Computed values

Within r²SCAN+rVV10, chalcopyrite BeSnAs2 (110) is found to have a surface energy per unit area of 0.97 J/m^2.
Within r2SCAN meta-GGA, orthorhombic Ga2 Ho6 Tl1 (011) [No. 71] is found to have a surface energy per unit area of 1.25 J/m^2.
The (021) surface of Na2Cr2O7 [P-1] (no spin) was studied in r2SCAN meta-GGA, where its surface energy per unit area equals 0.21 J/m^2.
The (011) surface of ZnGaSnSb3 [Imm2] was studied in r²SCAN+rVV10, where its surface energy per unit area equals 0.66 J/m^2.
tetragonal Ag6 Al1 Li2 (310) [No. 136] was studied in r2SCAN meta-GGA, where its surface energy per unit area equals 1.00 J/m^2.
Within r²SCAN+rVV10, orthorhombic Bi2 Cu1 K1 S4 (001) [No. 36] is found to have a surface energy per unit area of 0.43 J/m^2.
Within r2SCAN meta-GGA, tetragonal Au2 In1 Mg7 (103) [No. 139] is found to have a surface energy per unit area of 0.82 J/m^2.
Within r2SCAN meta-GGA, monoclinic O32 Sn1 Ti7 Zn16 (22-1) [No. 12] is found to have a surface energy per unit area of 1.04 J/m^2.
Within r2SCAN meta-GGA, hexagonal C2 Ga1 Nb3 (10-11) [No. 194] is found to have a surface energy per unit area of 2.24 J/m^2.
Within r2SCAN meta-GGA, monoclinic Cu2 Sc5 (311) [No. 15] is found to have a surface energy per unit area of 1.42 J/m^2.
trigonal Ge1 In2 Mn2 (11-2) [No. 164] was studied in r2SCAN meta-GGA, where its surface energy per unit area equals 0.78 J/m^2.
cubic Ga1 La12 Ni6 (110) [No. 204] (nonmagnetic calculation) was studied in r2SCAN meta-GGA, where its surface energy per unit area equals 0.85 J/m^2.
Within r²SCAN+rVV10, orthorhombic Rh3 Ti1 Zn2 (100) [No. 65] is found to have a surface energy per unit area of 2.41 J/m^2.
tetragonal Cd3 Hg2 S4 Se1 (001) [No. 119] was studied in r2SCAN meta-GGA, where its surface energy per unit area equals 0.16 J/m^2.
orthorhombic Cs1 I3 Sr1 (001) [No. 63] was studied in r2SCAN meta-GGA, where its surface energy per unit area equals 0.19 J/m^2.
Within r²SCAN+rVV10, monoclinic As1 Mn1 S3 (11-2) [No. 12] (remark: perhaps lowered by a distortion) is found to have a surface energy per unit area of 0.47 J/m^2.
orthorhombic Cd1 Cs1 Se3 Sm1 (041) [No. 63] was studied in r²SCAN+rVV10, where its surface energy per unit area equals 0.48 J/m^2.
Within r2SCAN meta-GGA, the (1-10) surface of Gd3CuO6 [P-1] is found to have a surface energy per unit area of 0.90 J/m^2.
orthorhombic Ge3 Ni1 Sr2 (111) [No. 69] (nonmagnetic calculation) was studied in r2SCAN meta-GGA, where its surface energy per unit area equals 0.79 J/m^2.
Within r²SCAN+rVV10, orthorhombic Bi2 Sr1 (130) [No. 63] is found to have a surface energy per unit area of 0.51 J/m^2.
orthorhombic Cs2 Hf1 Se3 (100) [No. 63] was studied in r²SCAN+rVV10, where its surface energy per unit area equals 0.29 J/m^2.
triclinic B4 Ni3 O10 Zn1 (10-2) [No. 1] was studied in r²SCAN+U, where its surface energy per unit area equals 0.58 J/m^2.
Within r²SCAN+rVV10, tetragonal As4 Cd1 In2 Si1 (110) [No. 121] is found to have a surface energy per unit area of 0.74 J/m^2.
Within r2SCAN meta-GGA, the (12-32) surface of Sr4PtO6 [R-3c] is found to have a surface energy per unit area of 1.19 J/m^2.